Within PBEsol, PuSi(001) [Pnma] (11.2 Å slab) is found to have a magnetic moment of 2.92 μB/atom.

Within PBEsol, CaCdCu4O6 [Pmm2] is found to have a volume of 11.9 Å³/atom.

BaNiGa2(001) [Cmcm] (14.1 Å slab) was studied in r2SCAN, where its mean distance to the nearest neighbour equals 2.624 Å, its distance between the film's outermost nuclei equals 12.58 Å and its shortest distance between two atoms equals 2.359 Å.

Within EAM (force field), Fe5Co3PtNi [P4mm] (remark: doubtful: it relaxed to a cell whose proportions differ from the given one's by over 8%) is found to have an elastic constant C44 of 123.7 GPa, a Poisson's ratio (Hill average) of 0.340, a longitudinal speed of sound in a polycrystal of 5.251 km/s, a transverse speed of sound in a polycrystal of 2.584 km/s and an elastic Debye temperature of 382.8 K.